DFT results

- bare WC(0001), ending in W, ordered monolayer of the amine C10H6F17N (R-NH2 → RNH2*, R = 1H,1H,2H,2H-perfluorodecyl), 2.73 molecules per nm², 1 per cell: rev-vdW-DF2 tail gauche bond count 0 per cell, average number of bonds formed with the substrate 1 per molecule, length of the bond between the molecule's nitrogen atom and the surface tungsten atom 2.34 Å
- clean Ru(0001), ordered monolayer of the amine C10H6F17N (R-NH2 → RNH2*, R = 1H,1H,2H,2H-perfluorodecyl), areal density 2.27 nm⁻², 1-molecule supercell: rev-vdW-DF2 tail gauche bond count 0 per cell, average number of bonds formed with the substrate 1 per molecule, length of the bond between the molecule's nitrogen atom and the surface ruthenium atom 2.22 Å